Computed values

[PBEsol] polar orthorhombic (Pca21) Hf0.5Zr0.5O2 with Ti on 6.25% of the cation sites, (111) film at -1% biaxial strain, one quasi-random Hf15Zr15Ti2O64 cell, single domain, axis 1 the long one and 3 along the polarization as counted from fluorite (remark: not checked against measurements): piezoelectric constant d33,f of a clamped film (along its normal) = -2.02 pm/V
[rev-vdW-DF2//r2SCAN+rVV10] bare W(110) slab, reaction Hf(NMe2)4 → Hf(NMe2)3* + NMe2* (Hf(NMe2)4 = tetrakis(dimethylamido)hafnium) at a full inhibitor layer of methoxytrimethylsilane (bound by SiMe3(OMe) → SiC4H11O* + ½ H2; 2.7 per nm²), slab cell with a surface area of 1.48 nm² (remark: not checked against measurements; the inhibitors move aside, over an unknown barrier): transition-state energy (relative to the separated reactants) = 1.82 eV, activation barrier (from the adsorbed state) = 2.33 eV, shift of the transition-state energy by the inhibitor (inhibited less uninhibited surface, each at its best site) = 4.82 eV, reaction energy (from the separated reactants to the adsorbed products) = 0.49 eV
[binary-encounter-Bethe (BEB) theory on Hartree-Fock orbitals with an ωB97M-V threshold] gaseous NH2I, name: iodoamine (remark: not checked against measurements): total electron-impact ionization cross section at 70 eV = 7.71 Å², total electron-impact ionization cross section at 100 eV = 7.23 Å², total electron-impact ionization cross section at 200 eV = 5.46 Å², total electron-impact ionization cross section at 500 eV = 3.08 Å², total electron-impact ionization cross section at 1000 eV = 1.84 Å²
[ωB97M-V/SMD//B3LYP-D4 with no outer waters] aqueous conversion of [VO2(C2O4)(H2O)]⁻ (distorted trigonal bipyramidal, singlet, ligand bound by 2 carboxyl O) to [VO(C2O4)(OH)2(H2O)]⁻ (octahedral, singlet, ligand bound by 2 carboxyl O), balanced by liquid water; ligand, in any protonation state: oxalate (remark: not checked against measurements): standard Gibbs energy change at 25 °C = 10.8 kJ/mol
[PBEsol + Landauer transport] substitutional Cu on Sc sites at the Σ5 (210)[001] STGB in L1₂ Al3Sc, 0.89 solute atoms/nm² (remark: the same calculation in r2SCAN missed its lab check on pure metals' clean boundaries; may not be converged): specific resistance added to the clean boundary's = 0.19 fΩ m², specific resistance = 1.67 fΩ m², mean electron reflection probability = 49.1 %, Landauer conductance per area = 0.2944 ×10¹⁵ S/m²
[rev-vdW-DF2] the reaction Al(Me-amd)Cl* → AlCl* + Me-amd* on Al/Ni-terminated NiAl(110), Me-amd: N,N'-dimethylacetamidinate (remark: this method missed its lab check; no saddle was found on the path; the top lies below the separated reactants or products): energy of the proposed path's top above the adsorbed reactant = 0.51 eV
[r2SCAN+rVV10] bare Si(100), with buckled dimers (p(2×2)), C atom (bonded to 3 H and Si; one of 3 alike) of intact adsorbed SiMe3(OH), coverage 0.85 per nm² (remark: at best metastable, as a reacted form is lower): bond length C-H = 1.09 Å, bond length C-Si = 1.85 Å, height above the adsorbate-free surface's top heavy atom = 3.1 Å
[r2SCAN+rVV10 on rescaled r2SCAN geometries] CuAl2 (copper dialuminide) [I4/mcm], I trapped at a vacancy of Cu, I coordination: 3 Cu + 10 Al, one Al atom shifted from Al site to Cu site (remark: not checked against measurements; the small cell strains the interstitial, raising its energy): binding energy of interstitial I to the vacancy (positive if they attract, without zero-point energy) = 2.22 eV, binding energy of interstitial I to the vacancy (positive if they attract, with zero-point energy from r2SCAN) = 2.23 eV
[ωB97M-V//PBE0-D3(BJ)] the gas-phase reaction Te(iPr)2 + HF → Te(iPr)F + C3H8 (remark: not checked against measurements): reaction enthalpy at 298 K = 4.1 kJ/mol, Gibbs energy of reaction at 298 K and 1 bar = -8 kJ/mol, Gibbs energy of reaction at 500 K and 1 bar = -16 kJ/mol, Gibbs energy of reaction at 700 K and 1 bar = -24 kJ/mol
[ωB97M-V//ωB97X-D3(BJ)] the gas-phase dissociation TiCpMe2⁺ → TiMe2 + Cp⁺ (remark: not checked against measurements; unsure, as CCSD(T) disagrees): dissociation energy at 0 K = 5.64 eV
[r2SCAN+rVV10] clean β-Ga2O3(010), top Ga atom (originally bonded to 3 O) carrying 1 CF3COO (the surface has 1 H on its O atoms), A = 1.37 nm² per surface cell (remark: the surface is metastable, as it has a lower form): Bader charge of the Ga atom = 1.96 e, total Bader charge of the ligands = -0.70 e, outward displacement of the Ga atom = 0.28 Å, length of the Ga atom's shortest bond to the surface = 1.76 Å, number of the Ga atom's remaining bonds to the surface = 3
[r2SCAN+rVV10] monoclinic (P21/c) HfO2 with Si on 6.25% of the cation sites, clamped to the polar phase's (001) plane at 0% biaxial strain, in its own lowest orientation, one quasi-random Hf30Si2O64 cell: effective coordination number of Si = 4.7, mean bond length of Si = 1.739 Å, effective coordination number of Hf = 6.5, mean bond length of Hf = 2.106 Å, effective coordination number of O = 3.1, mean bond length of O = 2.064 Å
[rev-vdW-DF2//r2SCAN+rVV10] otherwise hydrogen-covered (000-1) face of 4H-SiC, reaction H(g) + SiH2Cl* → SiH2* + HCl(g) (abstraction by a radical) at a surface C atom, an adjacent carbon terminated by hydrogen, lateral cell area 0.98 nm² (remark: r2SCAN+rVV10 missed its lab check on barriers): activation barrier (from the adsorbed state) = 0.37 eV, transition-state energy (relative to the separated reactants) = 0.27 eV, reverse barrier (from the adsorbed products) = 0.37 eV, overall barrier (largest rise from any state to a later one, desorption included) = 0.37 eV
[transition-state theory with Eckart tunneling on PBE0-D3(BJ)//ωB97X-D3(BJ)] ligand exchange between PtCl2(CO)2 and SiH3N(CH3)2 to give Pt(N(CH3)2)Cl(CO)2 and SiH3Cl in the gas phase (remark: not checked against measurements): log10 of the rate constant in cm³ molecule⁻¹ s⁻¹ (100 °C, high-pressure limit) = -23.5, log10 of the rate constant in cm³ molecule⁻¹ s⁻¹ (200 °C, high-pressure limit) = -22.1, log10 of the rate constant in cm³ molecule⁻¹ s⁻¹ (300 °C, high-pressure limit) = -21.1, log10 of the rate constant in cm³ molecule⁻¹ s⁻¹ (400 °C, high-pressure limit) = -20.4
[RPBE ΔSCF on r2SCAN+rVV10 geometries] bare Al(111), surface Al atom (bonded to 2 Al, and to O and Mo of the adsorbate; 2.2 Å above the adsorbate-free surface's top heavy atom) beside the adsorbed product of the step MoO2Cl* → MoO2* + Cl* (earlier: MoO2Cl2 dissociates at its bond to Cl), coverage 0.91 per nm² (remark: its lab check passed, but had no case like this; the product may have lower forms): core-level Al 2p3/2 binding energy (from the Fermi level, calibrated to one measured line) = 72.74 eV, core-level Al 2p3/2 binding-energy shift (relative to the substrate's own line) = 0.09 eV
[rev-vdW-DF2] CH3F on Co/Si-terminated CoSi(100): zero-point energy change on adsorption = 0.03 eV, net Bader charge on the adsorbate = -0.02 e, work function change on adsorption (one adsorbate per 1.17 nm²) = -0.50 eV, highest harmonic wavenumber of the adsorbate = 3063 cm-1